- AlGa3P4 in P-43m: revPBE (remark: doubtful: it includes the strain energy of another functional's geometry) enthalpy of formation -0.5 eV atom⁻¹
- orthorhombic In₂AlP₂Sb (010) surface in Imm2, 10.7 Å film: HSE valence band maximum below the vacuum level 5.0 eV
- TaNb3S4Se4 in P3m1, V substituting for Nb (site 2 of 3), 1 in 9: PBE+D3(BJ) unit cell dimension a 3.354 Å, lattice parameter c 23.94 Å, avg. dopant–NN distance (6 neighbors) 2.512 Å, volume change per atom -0.615 %
- monoclinic Te₅Se (100) surface in P2, 17.4 Å film: PBE+D3 valence band maximum below the vacuum level 5.0 eV